formula & symmetry & system & method & remark & result & experiment \\
\hline
TiMoS2Te2 & P-6m2 & P substituting for S, 1 in 8 & rev-vdW-DF2 & - & cell parameter a 3.326 Å; lattice constant c 13.33 Å; average of the 3 shortest interatomic distances from the doping site 2.468 Å; change in cell volume per atom -1.033 % & - \\
PtAuSn2 & P-3m1 & - & GGA-PBE & - & cell parameter a 4.278 Å; lattice constant c 5.610 Å & - \\
pyrite CuS2 & - & (001) surface, 11.5 Å thick & GGA-PBE & - & work function 5.01 eV & - \\
CoPt2Cu & Pmmm, no. 47 & - & r²SCAN & - & density of states N(E) averaged over approximately E_F ± 0.4 eV 0.602 states/eV per atom; degree of spin polarisation around E_F -41.21 %; highest spin moment of any atom 2.228 μ_B & - \\
CdSnSb2 & R3m & (11-20) surface, 7.1 Å film & MACE-MPA-0 (machine-learned potential) & - & γ_surf 0.31 J/m2 & - \\
Sn2S3Se & Ima2 & P substituting for Se, 1 in 4 & GGA-PBEsol & doubtful & total magnetic moment per cell 0.328 μ_B; highest spin moment of any atom 0.079 μ_B & - \\
Ga4Te2SeS & Pm, no. 6 & atomically thin sheet, 1 ML & HSE06@PBE & - & calculated band gap 2.11 eV & - \\
ordered Mg0.5Cd0.5Se & Pmn21, no. 31 & (110) surface, 7.6 Å thick & HSE06@PBE & - & calculated direct gap E_g,dir 1.966 eV & - \\
SrCaOsH6 & F-43m, no. 216 & (110) surface, 7.8 Å thick & r²SCAN & - & E_vac − E_CBM 1.99 eV & - \\
wurtzite AlP & - & (10-10) surface, 6.7 Å thick & PET-MAD-S 1.6+D3(BJ) (machine-learned potential) & - & γ_surf 1.02 J/m2 & - \\
Ge4Si3C & P3m1, no. 156 & neutral germanium-on-silicon antisite (GeSi) (site 3 of 3), vs. pure elements, 32 atoms/cell & optB86b-vdW & doubtful: it includes the strain energy of another functional's geometry & defect formation enthalpy ΔH_f 0.04 eV & - \\
InSi2TaO8 & I-4m2 & neutral O interstitial, 36-atom cell & HSE06@PBE & - & calculated widest DOS gap near the Fermi level E_F 5.111 eV; calculated energy gap between occupied and unoccupied states 5.111 eV & - \\
MgHgIn4S8 & F-43m & - & HSE06@PBE & - & calculated widest DOS gap near the Fermi level E_F 1.882 eV; calculated energy gap between occupied and unoccupied states 1.882 eV & - \\
cubic GaAs & - & - & PBEsol+D3(BJ) & - & calculated direct gap E_g,dir 0.458 eV & band gap 1.42 eV (300 K, bulk) \\
ordered Sn0.5Ge0.5O2 & Cmmm, no. 65 & - & TPSS & - & calculated direct gap E_g,dir 1.151 eV & - \\
BaSrTi2O6 & P4mm, no. 99 & neutral vacant oxygen site (VO) (site 3 of 4), 30-atom simulation cell & GGA-PBE & - & mean outward displacement of first-shell atoms from the defect site 0.138 Å; largest displacement of a host atom 0.188 Å & - \\